Computed values

amorphous Al2O3 with 7.2 F per nm², reaction Al* + NH3(g) → Al(NH3)* at a top Al atom (originally bonded to 2 O and 2 F), 1.11 nm² cell; r2SCAN+rVV10 (remark: not checked against measurements; a state may be metastable; one patch of a glass that a learned potential made; the surface is metastable, as it has a lower form); reaction energy ΔE for taking up the ligand: -1.27 eV
Ag(111) with an adatom, reaction AgI* + PMe3(g) → AgI(PMe3)* at the added Ag atom (originally bonded to 3 Ag), 1.80 nm² cell; r2SCAN+rVV10 (remark: not checked against measurements); reaction energy ΔE for taking up the ligand: -1.56 eV
bare (10-10) surface of wurtzite ZnO, reaction Zn* + iPrOH(g) → Zn(OiPr)* + H* (on O) at a top Zn atom (originally bonded to 3 O), 1.34 nm² cell; rev-vdW-DF2//r2SCAN+rVV10 (remark: not checked against measurements); reaction energy ΔE for taking up the ligand: -1.31 eV
MnCl2(10-14) facet, reaction Mn(py)* + pyridine(g) → Mn(py)2* (py = pyridine) at a top Mn atom (originally bonded to 5 Cl), 1.58 nm² cell; RPBE//r2SCAN+rVV10 (remark: not checked against measurements; a state may be metastable); reaction energy ΔE for taking up the ligand: 0.48 eV
GaF3(01-12) with one added GaF3 unit, reaction Ga(hfac)* + F* + Hhfac(g) → Ga(hfac)2* + HF(g) at the added Ga atom (originally bonded to 6 F), 2.01 nm² cell; HSE06-D3(BJ)//r2SCAN+rVV10 (remark: not checked against measurements); reaction energy ΔE for taking up the ligand: -0.62 eV
clean In2O3(111) surface of the bixbyite phase, reaction InCl3* + CO(g) → InCl3(CO)* at a top In atom (originally bonded to 5 O), 1.78 nm² cell; rev-vdW-DF2//r2SCAN+rVV10 (remark: not checked against measurements; a state may be metastable; the last uptake includes an O atom's return to its site); reaction energy ΔE for taking up the ligand: 0.14 eV
ScF3(100) at its fivefold site, reaction ScBr2* + F* + HBr(g) → ScBr3* + HF(g) at a top Sc atom (originally bonded to 5 F), 1.62 nm² cell; rev-vdW-DF2//r2SCAN+rVV10 (remark: not checked against measurements; a state may be metastable); reaction energy ΔE for taking up the ligand: 0.72 eV
LaF3(0001) facet, reaction La* + THF(g) → La(THF)* at a top La atom (originally bonded to 9 F), 1.33 nm² cell; HSE06-D3(BJ)//r2SCAN+rVV10 (remark: not checked against measurements); reaction energy ΔE for taking up the ligand: -0.92 eV
fluorinated β-Ga2O3(010), with 11.6 F per nm², reaction GaH* + F* + H2(g) → GaH2* + HF(g) at a top Ga atom (originally bonded to 3 F and 2 O), 1.37 nm² cell; ωB97M-V//r2SCAN+rVV10 (remark: not checked against measurements; a state may be metastable; the surface is metastable, as it has a lower form); reaction energy ΔE for taking up the ligand: 1.55 eV
InF3(01-12) facet, reaction In(acac)* + F* + Sn(acac)2(g) → In(acac)2* + SnF(acac)(g) at a top In atom (originally bonded to 6 F), 1.17 nm² cell; r2SCAN+rVV10 (remark: not checked against measurements; a state may be metastable; crowded by its periodic images); reaction energy ΔE for taking up the ligand: -0.14 eV
amorphous HfO2 with 6.7 F per nm², reaction Hf(PMe3)* + PMe3(g) → Hf(PMe3)2* at a top Hf atom (originally bonded to 5 F and 1 O), 1.19 nm² cell; r2SCAN+rVV10 (remark: not checked against measurements; a state may be metastable; crowded by its periodic images; one patch of a glass that a learned potential made; the surface is metastable, as it has a lower form); reaction energy ΔE for taking up the ligand: -0.23 eV
fluorinated (-111)-oriented slab of monoclinic ZrO2 with 18.0 × 10¹⁴ fluorine atoms per cm², reaction ZrCl3* + F* + HCl(g) → ZrCl4* + HF(g) at a top Zr atom (originally bonded to already come out onto the surface, 6.4 Å from its site, and has 6 F), in a rebuilt form of the surface, 1.33 nm² cell; RPBE//r2SCAN+rVV10 (remark: not checked against measurements; a state may be metastable; the surface has many rebuilt forms, and lower ones may exist; the surface is metastable, as it has a lower form); reaction energy ΔE for taking up the ligand: 0.83 eV
α-AlF3(01-12) at the pentacoordinated surface site, reaction Al* + F* + CH4(g) → Al(CH3)* + HF(g) at a top Al atom (originally bonded to 5 F), 1.92 nm² cell; RPBE//r2SCAN+rVV10 (remark: not checked against measurements; a state may be metastable); reaction energy ΔE for taking up the ligand: 2.83 eV
SrF2(111) facet, reaction Sr* + F* + Al(CH3)3(g) → Sr(CH3)* + AlF(CH3)2(g) at a top Sr atom (originally bonded to 7 F), 1.29 nm² cell; HSE06-D3(BJ)//r2SCAN+rVV10 (remark: not checked against measurements); reaction energy ΔE for taking up the ligand: 1.02 eV
exposed (100) plane of delta-phase ZnCl2, reaction Zn(NMe3)* + NMe3(g) → Zn(NMe3)2* at a top Zn atom (originally bonded to 4 Cl), 1.82 nm² cell; RPBE//r2SCAN+rVV10 (remark: not checked against measurements; a state may be metastable; includes a rearrangement of the surface); reaction energy ΔE for taking up the ligand: 0.81 eV
CuCl(110) facet, reaction Cu* + Cl* + NH3(g) → Cu(NH2)* + HCl(g) at a top Cu atom (originally bonded to 3 Cl), 1.60 nm² cell; RPBE//r2SCAN+rVV10 (remark: not checked against measurements; the whole slab distorted, so it may not be the real surface); reaction energy ΔE for taking up the ligand: 0.69 eV
FeCl2(10-14), reaction Fe(acac)* + Cl* + Hacac(g) → Fe(acac)2* + HCl(g) at a top Fe atom (originally bonded to 5 Cl), 1.50 nm² cell; r2SCAN+rVV10 (remark: not checked against measurements); reaction energy ΔE for taking up the ligand: 0.06 eV
non-crystalline AlOF, reaction AlBr2* + F* + HBr(g) → AlBr3* + HF(g) at a top Al atom (originally bonded to 4 F and 2 O), in a rebuilt form of the surface, 1.39 nm² cell; rev-vdW-DF2//r2SCAN+rVV10 (remark: not checked against measurements; a state may be metastable; one site of one small amorphous model); reaction energy ΔE for taking up the ligand: 1.00 eV
(100) crystal plane of beta-phase ZrF4, as a surface, reaction Zr(NH2)* + F* + NH3(g) → Zr(NH2)2* + HF(g) at a top Zr atom (originally bonded to 6 F), 1.54 nm² cell; RPBE//r2SCAN+rVV10 (remark: not checked against measurements; a state may be metastable); reaction energy ΔE for taking up the ligand: 1.02 eV
bare anatase TiO2(101), reaction Ti(acac)* + Hacac(g) → Ti(acac)2* + H* (on O) at a top Ti atom (originally bonded to 5 O), 1.55 nm² cell; HSE06-D3(BJ)//r2SCAN+rVV10 (remark: not checked against measurements; a state may be metastable); reaction energy ΔE for taking up the ligand: -1.01 eV
fluorinated rutile SnO2(110) surface with F coverage of 9.3 nm⁻², reaction Sn(acac)2* + F* + Sn(acac)2(g) → Sn(acac)3* + SnF(acac)(g) at a top Sn atom (originally bonded to 5 O and 1 F), 1.29 nm² cell; rev-vdW-DF2//r2SCAN+rVV10 (remark: not checked against measurements; a state may be metastable; crowded by its periodic images; sensitive to the slab's thickness); reaction energy ΔE for taking up the ligand: 0.24 eV
clean Y2O3(111) surface of the bixbyite phase, reaction Y* + Hacac(g) → Y(acac)* + H* (on O) at a top Y atom (originally bonded to 5 O), 1.94 nm² cell; RPBE//r2SCAN+rVV10 (remark: not checked against measurements; a state may be metastable); reaction energy ΔE for taking up the ligand: -1.63 eV
HfF4(100) facet, reaction Hf* + CO(g) → Hf(CO)* at a top Hf atom (originally bonded to 6 F), 1.52 nm² cell; RPBE//r2SCAN+rVV10 (remark: not checked against measurements); reaction energy ΔE for taking up the ligand: 0.09 eV
(100) crystal plane of beta-phase ZrF4, as a surface, reaction ZrCl2* + F* + HCl(g) → ZrCl3* + HF(g) at a top Zr atom (originally bonded to 6 F), 1.54 nm² cell; rev-vdW-DF2//r2SCAN+rVV10 (remark: not checked against measurements; a state may be metastable); reaction energy ΔE for taking up the ligand: 0.59 eV